Compound  Case  Functional  Remark  Result
TiN (100), bare  reaction HfCl4 → HfCl4* (between the inhibitors) at a full inhibitor layer of acetylacetone (enol) (bound by Hacac → C5H7O2* + ½ H2; 3.4 per nm²), less one molecule per cell,, supercell area 1.78 nm², p_gas = 10 Pa  transition-state theory on r2SCAN+rVV10  not checked against measurements; from a constrained structure, not a true saddle; the top may be a constrained point on the way into the layer; with estimated vibrations  lg(r_net / s⁻¹) per site, competing pathways excluded, T = 150 °C 4.2; lg(r_net / s⁻¹) per site, competing pathways excluded, T = 250 °C 4.1; lg(r_net / s⁻¹) per site, competing pathways excluded, T = 350 °C 4.0
amorphous SiO2 with 4.1 OH per nm²  reaction OctPO3H2 → C8H18O3P* + H* (by O-H scission, opening one of the surface's Si-O bonds; OctPO3H2 = octylphosphonic acid), 2.90 nm² cell, gas at 10 Pa  transition-state theory on rev-vdW-DF2//r2SCAN+rVV10  this method missed its lab check on sticking probabilities; a lower path may exist; one patch of a glass that a learned potential made; the product can fall back, so it assumes a further step that takes 1 s; the slab has a lower form  lg(r_net / s⁻¹) per site, competing pathways excluded, T = 150 °C -2.0; lg(r_net / s⁻¹) per site, competing pathways excluded, T = 250 °C -3.3; lg(r_net / s⁻¹) per site, competing pathways excluded, T = 350 °C -5.6; lg(r_net / s⁻¹) per site, competing pathways excluded, T = 450 °C -7.3
a-Si3N4 with 4.3 NH2/nm² and 4.3 NH/nm²  reaction N-H* + Hf(NMe2)4 → N-Hf(NMe2)3* + HNMe2 (Hf(NMe2)4 = tetrakis(dimethylamido)hafnium) at a full inhibitor layer of 1,2,4-triazole (bound by triazole + NH2* → C2H2N3* + NH3; 3.4 per nm²), supercell area 1.16 nm², p_gas = 10 Pa  transition-state theory on ωB97M-V//r2SCAN+rVV10  not checked against measurements; its edge-sharing tetrahedra may be unusually reactive; no saddle was found; one patch of a glass that a learned potential made; the products lie above the transition state; the slab has a lower form; with estimated vibrations  lg(r_net / s⁻¹) per site, competing pathways excluded, T = 150 °C -3.8; lg(r_net / s⁻¹) per site, competing pathways excluded, T = 250 °C -4.3; lg(r_net / s⁻¹) per site, competing pathways excluded, T = 350 °C -4.6
a-HfO2 with a surface OH coverage of 6.7 per nm²  reaction C3H7Cl2Si* + H2O → C3H8Cl2OSi + H* at a full inhibitor layer of trichloro(propyl)silane (bound by Si(nPr)Cl3 + H* → SiC3H7Cl2* + HCl; 2.5 per nm²), supercell area 1.19 nm², p_gas = 10 Pa  transition-state theory on HSE06-D3(BJ)//r2SCAN+rVV10  r2SCAN+rVV10 missed its lab check on layers' densities and losses; a higher saddle may lie on the way; a lower path may exist; one patch of a glass that a learned potential made; other bonds change too; the loss may only thin the layer; with estimated vibrations  lg(r_net / s⁻¹) per site, competing pathways excluded, T = 150 °C -11.0; lg(r_net / s⁻¹) per site, competing pathways excluded, T = 250 °C -8.8; lg(r_net / s⁻¹) per site, competing pathways excluded, T = 350 °C -7.4; lg(r_net / s⁻¹) per site, competing pathways excluded, T = 450 °C -6.3